{"formula": "ZnRu3Zr8", "sg": "#123", "xc": "r2SCAN", "elastic modulus C33 [GPa]": 177.4, "elastic modulus C44 [GPa]": 65.71, "ν_VRH": 0.303, "polycrystalline P-wave velocity [km s⁻¹]": 5.199, "S-wave velocity of the polycrystalline material [km s⁻¹]": 2.764, "Debye temperature Θ_D from the average sound velocity [K]": 342.1}
{"formula": "Ti2Al3Ru3", "sg": "R-3m", "xc": "PBEsol", "elastic modulus C33 [GPa]": 312.2, "elastic modulus C44 [GPa]": 69.04, "ν_VRH": 0.315, "polycrystalline P-wave velocity [km s⁻¹]": 6.218, "S-wave velocity of the polycrystalline material [km s⁻¹]": 3.232, "Debye temperature Θ_D from the average sound velocity [K]": 441.6}
{"formula": "Mo8Cr", "sg": "I4/mmm", "xc": "PBEsol", "elastic modulus C33 [GPa]": 483.9, "elastic modulus C44 [GPa]": 102.7, "ν_VRH": 0.308, "polycrystalline P-wave velocity [km s⁻¹]": 6.593, "S-wave velocity of the polycrystalline material [km s⁻¹]": 3.470, "Debye temperature Θ_D from the average sound velocity [K]": 469.5}
{"formula": "PdCsO6I", "sg": "#149", "xc": "PBEsol", "elastic modulus C33 [GPa]": 58.65, "elastic modulus C44 [GPa]": 12.24, "ν_VRH": 0.312, "polycrystalline P-wave velocity [km s⁻¹]": 4.161, "S-wave velocity of the polycrystalline material [km s⁻¹]": 2.177, "Debye temperature Θ_D from the average sound velocity [K]": 280.0}
{"formula": "Ni5AuIn2", "sg": "I4/mmm", "xc": "HISS", "remark": "doubtful", "elastic modulus C33 [GPa]": 154.4, "elastic modulus C44 [GPa]": 74.16, "ν_VRH": 0.311, "polycrystalline P-wave velocity [km s⁻¹]": 4.176, "S-wave velocity of the polycrystalline material [km s⁻¹]": 2.189, "Debye temperature Θ_D from the average sound velocity [K]": 296.1}
{"formula": "Ca2SeF2", "sg": "#164", "xc": "HSE06", "elastic modulus C33 [GPa]": 125.6, "elastic modulus C44 [GPa]": 44.02, "ν_VRH": 0.256, "polycrystalline P-wave velocity [km s⁻¹]": 5.596, "S-wave velocity of the polycrystalline material [km s⁻¹]": 3.207, "Debye temperature Θ_D from the average sound velocity [K]": 400.1}
{"formula": "VTaCSe2", "sg": "P3m1", "xc": "HSE06+D3(BJ)", "elastic modulus C33 [GPa]": 126.5, "elastic modulus C44 [GPa]": 47.79, "ν_VRH": 0.184}
{"formula": "LaMg4Ge3", "sg": "#123", "xc": "r2SCAN", "remark": "doubtful", "elastic modulus C33 [GPa]": 100.6}